formula; space group; functional; formation energy [eV per atom]
Rb2HSeI; P21/m, no. 11; r²SCAN; -1.23